First-principles data

- AlPt in P213, freestanding (110) thin film (t = 3.1 nm), 54 atomic layers, both faces Al-terminated and cut 0.65 Å above the next Al/Pt layer, 300 K, current along [001], by projection on atomic spheres: DFT (r2SCAN) share of the ballistic conductance (layer 13 from the top, Al) 0.3 %, share of the ballistic conductance (layer 14 from the top, Al/Pt) 2.3 %, share of the ballistic conductance (layer 15 from the top, Pt) 2.1 %, share of the ballistic conductance (layer 16 from the top, Pt) 1.9 %, share of the ballistic conductance (layer 17 from the top, Al/Pt) 2.1 %, share of the ballistic conductance (layer 18 from the top, Al) 0.2 %